Simulation summary

GaAlTe2, Si at the Ga position (Si_Ga) in a sheet, biaxially strained in plane by -0.8%, doped at 1 in 9 by HSEsol → theoretical largest gap near EF 2.032 eV, theoretical E_LUMO − E_HOMO 0.000 eV, largest atomic spin magnetic moment 0.133 μB